{"compound": "normal As-As bond close to the interface between Al2O3 and the As-terminated In0.5Ga0.5As(001) surface", "system": "1.2 Å into the In0.5Ga0.5As from interface 1, the upper As-terminated (001) face of In0.5Ga0.5As against Al2O3, total charge 0, reaction: among the atoms of As-As + NH3, a step that breaks As-Al, O-Al and N-H and forms As-H", "method": "RPBE", "remark": "one path at one site in one model; the products have a lower arrangement; not checked against measurements", "energy of the final state relative to the neutral site alone and NH3 in the gas [eV]": 0.88}